First-principles data

compound  symmetry  case  theory  remark  result
gaseous CoH(iPr-amd)  -  name: (N,N'-diisopropylacetamidinato)hydridocobalt  ωB97M-V//ωB97X-D3(BJ)  not checked against measurements; a ground state's spin is unsure  adiabatic ionization energy 7.32 eV
breaking of the Ge-O bond in a cluster model of SiGe oxide, Ge(OH)₃-OSiH₃, on reaction with HF in the aqueous phase  -  6 additional explicit water molecules, 1 M etchant, associative mechanism  ωB97M-V/SMD//B3LYP-D4  this method missed its lab check  electronic energy of the product complex relative to the separated reactants -49.5 kJ/mol
F-43m phase of BP with S-for-P substitution at 3.12% of the P positions (doping level 1.3×10²¹ cm⁻³)  -  periodic neutral impurities, r2SCAN lattice of the undoped host, spin-orbit coupling neglected  DFT (r2SCAN)  not checked against measurements  dopant scattering potential for electrons (rms matrix element times cell volume, between states 0.69 Å⁻¹ apart and 0.04 eV from the band edge) 6 eV Å³
Si diffusion along the coincidence interface between Ru (0001) and the N-terminated (111) face of TiN  -  periodic interface cell with 16:13 surface cells, 13.9° between the lattices, TiN strain 0.3% × 0.3%  DFT-PBEsol  the same calculation in r2SCAN missed its lab check; an idealized interface  activation energy including any defect formation (along [2-1-10]) 3.51 eV; activation energy including any defect formation (along [01-10]) 3.51 eV; activation energy in the easiest direction minus the bulk's -1.11 eV; activation energy in the easiest direction minus the bulk's, plus the segregation energy -1.73 eV
the first intermediate in the aqueous oxidation of the Ge-Si bond of GeH(OH)2-SiH3 (a cluster model of SiGe) by H2SO5  -  3 further explicit waters, etchant at 1 mol/L, its parts already together, multistep oxidation; at this point: with the bond whole  ωB97M-V/SMD//B3LYP-D4  -  Ge-Si Wiberg bond order (bond to the leaving group) 0.76; intrinsic atomic orbital charge on the central Ge 0.88 e; intrinsic atomic orbital charge on the leaving Si 0.67 e
CaF₂(111)  -  top Ca atom (originally bonded to 7 F) carrying 1 I (the surface has 1 F fewer), surface area of 1.52 nm² per cell  r²SCAN+rVV10  -  Bader charge of the Ca atom 1.67 e; outward displacement of the Ca atom 0.01 Å; length of the Ca atom's shortest bond to the surface 2.29 Å; number of the Ca atom's remaining bonds to the surface 6
gas-phase proton-transfer reaction W(OH)₃Br₂ + H₂O → W(OH)₄Br + HBr  -  -  ωB97X-D3(BJ)  -  W-Br distance (reacting bond in the first reactant) 2.56 Å; W-Br Mayer bond order (reacting bond in the first reactant) 0.79; Hirshfeld charge on the W in the first reactant 0.69 e; H-O distance (reacting bond in the second reactant) 0.96 Å; H-O Mayer bond order (reacting bond in the second reactant) 1.00
bare Cu(100)  -  ordered monolayer of the sulfonic acid C6H6O3S (R-SO3H → RSO3* + ½ H2, R = phenyl), 5.26 molecules per nm², 2 per cell  optB88-vdW on rev-vdW-DF2 geometries  not checked against measurements  reaction energy per molecule (from the uncoated surface and the gas, negative if favourable) -1.65 eV
the aqueous cleavage of the Ge-Ge bond of Ge(GeH3)(OH)F-GeH3 (a cluster model of germanium) by HF2⁻  -  3 further explicit waters, etchant at 1 mol/L, associative path  ωB97M-V/SMD//B3LYP-D4  this method missed its lab check; ωB97M-V's barriers for Ge and SiGe are far above those from measured etch rates  Gibbs energy barrier at 25 °C (largest rise from the reactants or any minimum reached first) 124.6 kJ/mol; log10 of the Eyring rate per bond in s⁻¹ (25 °C, 1 mol/L of etchant) -9.0; log10 of the second-order Eyring rate constant per bond in L mol⁻¹ s⁻¹ (25 °C, dilute limit) -9.0
O vacancy decorated with 2 H atoms in the interfacial region of orthorhombic HfO₂(100) on amorphous SiO₂  -  in o-HfO₂, 0.3 Å away from interface 1  DFT (r2SCAN)  one site in one model; the same calculation in HSE06 missed its lab check  transition level above valence band of orthorhombic HfO2 (+2/0) 2.97 eV
monoclinic ZrO2  P21/c  Sb on Zr's site, net spin 0 μB at charge +1 and 1 μB at charge 0  DD-r²SCAN  one charge is never the lowest (negative U); the host also self-traps holes; such barriers missed their lab check, and real ones can be far lower  classical capture barrier from the configuration-coordinate curves (hole capture at charge 0) 1.60 eV; Marcus capture barrier (hole capture at charge 0) 1.02 eV
solid Co(C9H21Si2)2 (C9H21Si2 has SMILES C[Si](C)(C)C=C[CH-][Si](C)(C)C)  -  molecular crystal, space group P21/c, 4 formula units per primitive cell  rev-vdW-DF2  -  mean Co-C bond length 2.032 Å; shortest intermolecular H-H contact 2.16 Å; shortest intermolecular C-H contact 2.75 Å; shortest intermolecular Si-H contact 3.34 Å
Ni(acac)2 adsorbed on Al-terminated Ni2Al3(10-11)  -  acac: acetylacetonate  detailed balance with unit sticking on RPBE//rev-vdW-DF2  the same calculation in rev-vdW-DF2 missed its lab check on binding energies  log10 of the desorption rate constant in s⁻¹ (200 °C) -13.4; log10 of the desorption rate constant in s⁻¹ (300 °C) -7.7; log10 of the desorption rate constant in s⁻¹ (400 °C) -3.7
reaction Ni(tmeda)Cl* + Al(CH3)2Cl2* → Ni(tmeda)(CH3)Cl* + Al(CH3)Cl2* on Al-terminated NiAl(100)  -  tmeda: tetramethylethylenediamine  optB88-vdW//rev-vdW-DF2  the same calculation in rev-vdW-DF2 missed its lab check  activation barrier from the separately adsorbed reactants 1.71 eV
excess Na atom in non-crystalline Ru₇₀Ta₃₀  -  atom relaxed after insertion at the largest voids, unweighted mean over sites  DFT (r2SCAN)  not checked against measurements; a learned potential made the glass  solution energy (against bulk Na) 2.68 eV
the reaction MoO2Br2* → MoO2Br* + Br* on Si-terminated Mo3Si(110) precovered with 17.7 Mo per nm²  -  1.35 nm² cell  harmonic transition-state theory on rev-vdW-DF2  this method missed its lab check on clean surfaces' barriers; may be too fast, as any rise to the separated fragments isn't counted  log10 of the reaction probability per collision from the gas (300 °C) 0.0